Li2MgCl2Br2 in Cmmm | r2SCAN | volume 22 Å^3/atom
BiAu5O5 in #12 | r2SCAN | volume 16 Å^3/atom
CrF6 in #148, 6 GPa | r2SCAN50 | calculated band gap 5.9 eV
HgSnS2 in #166, 1.5 GPa | HSE03 | calculated band gap 0.0 eV
β-Li3PO4, under uniaxial strain of -1% in the [100] direction | PBEsol | maximum distance from P to its first-shell neighbors 1.555 Å | mean strain normal to the load axis 0.294 %
ZnIr2Fe in #166, spin arrangement: tetrahedral | LDA (remark: doubtful) | N(E) within ~0.4 eV of EF 0.947 states/eV per atom | relative energy ΔE (FM start = 0) 62.40 meV per Fe atom
Mn3ScS4 in #166 | r2SCAN | ΔHf -1.3 eV/atom
Pt3Fe2Mo in #123 | r2SCAN | N(E) within ~0.2 eV of EF 0.544 states/eV per atom | near-EF spin polarization -30.63 % | maximum site-projected spin moment 3.361 Bohr magnetons